First-principles data

rhombohedral Bi2Te3 (R-3m), interstitial Ru / r²SCAN+rVV10 / Bader charge on Ru for defect charge state q = +3 0.20 e / Bader charge on Ru for defect charge state q = +2 0.07 e / Bader charge on Ru for defect charge state q = +1 0.02 e / Bader charge on Ru for defect charge state q = 0 -0.03 e / Bader charge on Ru for defect charge state q = -2 -0.36 e
MgZnO2 (magnesium zinc oxide) (Pmc21), ruthenium in an interstitial position, ordered alloy / DFT (r2SCAN) / Bader charge on Ru for defect charge state q = +4 1.64 e / Bader charge on Ru for defect charge state q = +3 1.28 e / Bader charge on Ru for defect charge state q = +2 0.90 e / Bader charge on Ru for defect charge state q = +1 0.61 e / Bader charge on Ru for defect charge state q = 0 0.21 e